Ca3Cr2O7 [No. 139] by r²SCAN+rVV10 (remark: not the ground state; doubtful: it includes the strain energy of another functional's geometry) → formation energy -2.8 eV per atom
Sc3Fe2Au [No. 123] by r2SCAN meta-GGA (remark: doubtful: it includes the strain energy of another functional's geometry) → formation energy -0.2 eV per atom
CsTlCu2Br4 [No. 23] by DFT (PBEsol) → formation energy -0.8 eV per atom
silicon dioxide [No. 141], relaxed from I41/amd by DFT (PBEsol) → formation energy -2.8 eV per atom; vs measured: SiO2 (phase not stated): formation enthalpy -910.9 kJ/mol (298 K)
Ru3Ga [No. 221] by HSE06 hybrid DFT (remark: doubtful: it includes the strain energy of another functional's geometry) → formation energy 0.2 eV per atom
Ta2WGe2 [No. 127] by rev-vdW-DF2 → formation energy 0.0 eV per atom
ordered Hg0.25Mg0.5Zn0.25Te [No. 25] by AM05 → formation energy -0.5 eV per atom
Mo2ReS3Se3 [No. 8] by r²SCAN+D3(BJ) → formation energy -0.7 eV per atom